Simulation summary

With HSE06, we obtain for a Sn-for-La substitution in hexagonal La2O3 (space group P-3m1, no. 164) (charge -2, spin 1/2, about C1 symmetry) (remark: this charge is never the stable one) a net unpaired spin on all lanthanum atoms combined of 0.18 electrons, a net unpaired spin on all oxygen atoms combined of 0.41 electrons and a net unpaired spin on all tin atoms combined of 0.41 electrons.